formula, expt., method, remark, result
"Zn0.125Cd0.625Mg0.25Te/InxAl1−xSb (x = 0.875) interface, (110) orientation, at the in-plane lattice constant of InSb", -, HSE06 with spin–orbit coupling, this method failed a lab check: barrier for electrons, conduction band offset (In0.875Al0.125Sb relative to Zn0.125Cd0.625Mg0.25Te) -0.533 eV
Tl(0001)/baddeleyite-type ZrO2(−111), -, r²SCAN+rVV10, -, interfacial distance 2.25 Å
rhombohedral NaLuS2(10-14)/cubic ZrOS(110) interface, -, r²SCAN+rVV10 with HSE06 band edges, -, valence band offset (NaLuS2 relative to ZrOS) 0.58 eV; conduction band offset (NaLuS2 relative to ZrOS) 0.34 eV
Fm-3m Co2FeAl(110) on Pnma SrTa2O6(100), -, r²SCAN+rVV10, this method failed a lab check: work of separation, work of separation 0.89 J m-2
Fm-3m NbN(100) on I4/mmm K2MgH4(001), -, r²SCAN+rVV10, -, minimum distance across the interface d_min 2.01 Å; interface dipole 2.31 eV
C2/m CuAl(10-1) on P-1 In4Sn3O12(001), -, r²SCAN+rVV10, this method failed a lab check: work of separation, work of separation 2.73 J m-2
cubic GaSb(110)/cubic ZnTe(110) interface, "the interface of GaSb with ZnTe: conduction band offset 1.25 eV (in size, crystalline ZnTe on GaSb(110), photoemission)", r²SCAN+rVV10, this method missed its lab check, conduction band offset (GaSb relative to ZnTe) -0.62 eV
GaN channel with an a-Ca0.7Ti0.3O0.79N0.34 dielectric, -, r²SCAN with hybrid band edges, a learned potential made the glass; this method failed a lab check: barrier for electrons, electron injection barrier 1.096 eV
ZnO(0001)/LaNi5 interface, -, r²SCAN with HSE06 band edges, this method failed its lab check, Ec − EF at the interface -1.12 eV; EF − Ev at the interface 3.62 eV
tetragonal ZrSiS(001)/tetragonal Ba2SnO4(001) interface, -, r²SCAN+rVV10, -, minimum distance across the interface d_min 3.25 Å; interface dipole 1.05 eV
CdTe(001)/VSn2 interface, -, DFT-r2SCAN, -, γ_int 0.70 J m-2
trigonal MgAl2C2(0001) covered by cubic YbHg(111), -, r²SCAN+rVV10 with HSE06 band edges, this method failed a lab check: a barrier's change between two metals on one substrate, Ec − EF at the interface 1.47 eV; EF − Ev at the interface 1.06 eV